DFT results

Formula	Symmetry	Theory	Result
strontium yttrium niobate	C2/m, No. 12	DFT (r2SCAN)	electron density of states mass 1.8 m_e; effective density of conduction states at 300 K 5.9e+19 per cm³; distance to the next conduction band 0.15 eV; hole mass 3.2 m_e; hole density of states mass 8.9 m_e; effective density of valence states at 300 K 6.6e+20 per cm³
CeHgBr6	P-31m, No. 162	r²SCAN+rVV10	electron density of states mass 31 m_e; effective density of conduction states at 300 K 4.4e+21 per cm³; distance to the next conduction band 0.12 eV; hole mass 3.1 m_e; hole density of states mass 13 m_e; effective density of valence states at 300 K 1.2e+21 per cm³
RbCmW2O8	C2/c, No. 15	DFT (r2SCAN)	electron density of states mass 6.4 m_e; effective density of conduction states at 300 K 4e+20 per cm³; distance to the next conduction band of its spin 0.07 eV; hole mass 19 m_e; hole density of states mass 21 m_e; effective density of valence states at 300 K 2.5e+21 per cm³
AgBi2O3F	P21/m, No. 11	r²SCAN+rVV10	electron density of states mass 0.97 m_e; effective density of conduction states at 300 K 2.4e+19 per cm³; distance to the next conduction band 0.77 eV; hole mass 1.2 m_e; hole density of states mass 1.5 m_e; effective density of valence states at 300 K 4.5e+19 per cm³
metascolecite (CaAl2Si3O10·2H2O)	-	DFT (r2SCAN)	electron density of states mass 0.52 m_e; effective density of conduction states at 300 K 9.5e+18 per cm³; distance to the next conduction band 1.57 eV; hole mass 5.6 m_e; hole density of states mass 12 m_e; effective density of valence states at 300 K 1e+21 per cm³
C22H8F14N2O4	P-1, No. 2	r²SCAN+rVV10	electron density of states mass 4.7 m_e; effective density of conduction states at 300 K 2.6e+20 per cm³; distance to the next conduction band 1.59 eV; hole mass 17 m_e; hole density of states mass 11 m_e; effective density of valence states at 300 K 9.4e+20 per cm³
MgGeN2	I-42d	DFT (r2SCAN)	electron density of states mass 0.25 m_e; effective density of conduction states at 300 K 3.2e+18 per cm³; distance to the next conduction band 0.70 eV; hole mass 1.2 m_e; hole density of states mass 1.3 m_e; effective density of valence states at 300 K 3.8e+19 per cm³
Cs2GeI2Br2	I4/mmm, No. 139	r²SCAN+rVV10	electron density of states mass 0.80 m_e; effective density of conduction states at 300 K 1.8e+19 per cm³; distance to the next conduction band 0.00 eV; hole mass 0.22 m_e; hole density of states mass 0.71 m_e; effective density of valence states at 300 K 1.5e+19 per cm³
RuP3O9	P-1, No. 2	DFT (r2SCAN)	electron density of states mass 14 m_e; effective density of conduction states at 300 K 1.3e+21 per cm³; distance to the next conduction band of its spin 1.48 eV; distance to the conduction bottom of the other spin 0.03 eV; hole mass 14 m_e; hole density of states mass 8.7 m_e
TlCeMgBr6	P-31c, No. 163	r²SCAN+U	electron density of states mass 30 m_e; effective density of conduction states at 300 K 4e+21 per cm³; distance to the next conduction band of its spin 0.00 eV; distance to the conduction bottom of the other spin 0.85 eV; hole density of states mass 23 m_e; effective density of valence states at 300 K 2.8e+21 per cm³
C22H24O4S2	P-1	r²SCAN+rVV10	electron density of states mass 4.7 m_e; effective density of conduction states at 300 K 2.6e+20 per cm³; distance to the next conduction band 0.24 eV; hole mass 4.4 m_e; hole density of states mass 4.9 m_e; effective density of valence states at 300 K 2.7e+20 per cm³
K4InCl5	C2/m, No. 12	r²SCAN+rVV10	electron density of states mass 4.6 m_e; effective density of conduction states at 300 K 2.5e+20 per cm³; distance to the next conduction band 0.22 eV; hole mass 13 m_e; hole density of states mass 12 m_e; effective density of valence states at 300 K 1.1e+21 per cm³
RbCePo2	P63/mmc, No. 194	r²SCAN+rVV10	electron density of states mass 22 m_e; effective density of conduction states at 300 K 2.6e+21 per cm³; distance to the next conduction band of its spin 0.00 eV; hole density of states mass 27 m_e; effective density of valence states at 300 K 3.5e+21 per cm³; distance to the next valence band of its spin 0.00 eV
RbNa2PO4	I-42m, No. 121	DFT (r2SCAN)	electron density of states mass 0.48 m_e; effective density of conduction states at 300 K 8.4e+18 per cm³; distance to the next conduction band 2.68 eV; hole mass 6.9 m_e; hole density of states mass 14 m_e; effective density of valence states at 300 K 1.3e+21 per cm³
NaMn2AsO6	R3	r²SCAN+U	electron density of states mass 7.8 m_e; effective density of conduction states at 300 K 5.5e+20 per cm³; distance to the next conduction band of its spin 0.35 eV; distance to the conduction bottom of the other spin 0.67 eV; hole mass 1.5 m_e; hole density of states mass 2.9 m_e
NaYCoWO6	P21, No. 4	r²SCAN+U	electron density of states mass 7.3 m_e; effective density of conduction states at 300 K 4.9e+20 per cm³; distance to the next conduction band of its spin 0.05 eV; hole mass 4.2 m_e; hole density of states mass 4.0 m_e; effective density of valence states at 300 K 2e+20 per cm³